1. rock salt magnesia, v_Mg defect, net spin 4 μB at charge +2 and 3 μB at charge +1: hybrid DFT (HSE06) (remark: the spin is unsure) ΔQ in the one-dimensional configuration coordinate diagram (+2/+1) 1.38 amu^½ Å, largest single-atom relaxation between charge states +2 and +1 0.13 Å
2. stibnite antimony sulfide (Pnma), Cl_S defect, on the 4c site with 3 Sb neighbours at a mean 2.75 Å: r2SCAN+rVV10 closest chlorine–antimony distance, charge state +1 2.75 Å, displacement of Cl from the lattice site in charge state +1 0.05 Å, closest chlorine–antimony distance, charge state -1 2.52 Å, displacement of Cl from the lattice site in charge state -1 0.13 Å